1. bare β-Ga2O3(010), surface Ga atom (bonded to 3 O, and to Cl of the adsorbate; 0.1 Å below the adsorbate-free surface's top heavy atom; one of 2 alike) beside the adsorbed product of the step TiCl4 → TiCl3* + Cl*, coverage 0.73 per nm²: r2SCAN ΔSCF on r2SCAN+rVV10 geometries (remark: its lab check passed, but had no case like this; the surface is metastable, as it has a lower form; the product may have lower forms) Ga 2p3/2 relative binding energy (substrate line set to zero) 0.64 eV, Ga 2p3/2 BE shift from the substrate line (initial-state part only) 0.75 eV, Ga 2p3/2 core-level shift from the substrate line (final-state part only) -0.11 eV
2. amorphous InGaZnO4 with 6.9 OH groups/nm², surface Ga atom (bonded to 4 O, and to O of the adsorbate; 2.2 Å below the adsorbate-free surface's top heavy atom) beside the adsorbed product of the step O-HfCl3* + H2O → O-HfCl2(OH)* + HCl (earlier: HfCl4 binds at O-H and loses Cl as HCl), coverage 0.86 per nm²: r2SCAN ΔSCF on r2SCAN+rVV10 geometries (remark: its lab check passed, but had no case like this; one small patch, and a learned potential made the glass; the surface is metastable, as it has a lower form; the product may have lower forms) Ga 2p3/2 relative binding energy (substrate line set to zero) 0.22 eV, Ga 2p3/2 BE shift from the substrate line (initial-state part only) -0.06 eV, Ga 2p3/2 core-level shift from the substrate line (final-state part only) 0.28 eV
3. bare, unpassivated (10-10) GaN, surface Ga atom (bonded to 3 N, and to O of the adsorbate; level with the adsorbate-free surface's top heavy atom) beside intact adsorbed N2O, coverage 1.01 per nm²: HSE06 ΔSCF on r2SCAN+rVV10 geometries (remark: its lab check passed, but had no case like this) Ga 2p3/2 relative binding energy (substrate line set to zero) 0.49 eV